Simulation summary

formula	symmetry	system	functional	remark	result
Cd(NH3)2F2	C2/m	-	r2SCAN+D4	-	net magnetic moment 0.00 μB/atom
K2Nd18Te21	P-3	-	r2SCAN+rVV10	-	volume 32.9 Å³/atom
rhombohedral Ag31Cu(SO4)8Te8	R3	gap: HSE06, wavelength: 589, thickness: 500	r2SCAN with independent particles and HSE06's gap, where absorption reaches 1 per μm	0.69 eV above the gap	photon energy at which absorption reaches 1 per μm 2.39 eV
Ga3AsS3	Pc	-	DD-r2SCANH with spin-orbit coupling	-	excess of the least direct gap over the band gap by DD-r2SCANH 0.00 eV
hexagonal NaMn3Si3	P6_3/m	-	DFT-r2SCAN	-	volume 14.4 Å³/atom
monoclinic CuGa3V4O16	P2/m	-	r2SCAN+U	-	formation energy -2.09 eV/atom
triclinic (NH4)6Tl3Mg8RuF27	P1	-	the study of doping limits (r2SCAN, against HSE06's band edges)	-	n-type doping limit below the conduction-band bottom 4.17 eV; p-type doping limit above the valence-band top -0.97 eV
rhombohedral Cd12Zn4OTe15	R3m	-	HSEsol	-	formation energy -0.55 eV/atom
monoclinic Zr8Ni9Si7	Cm	-	DFT-r2SCAN	-	mean energy of a set of vacancies 1.96 eV
tetragonal BaRuSi	P4/nmm	-	DFT-r2SCAN	-	bulk modulus 25 GPa
Nb2S	Cmcm	(011) surface	r2SCAN+D4	-	surface energy 1.90 J/m2
orthorhombic SnWO4	Pnna	-	DFT-r2SCAN	-	net magnetic moment 0.00 μB/atom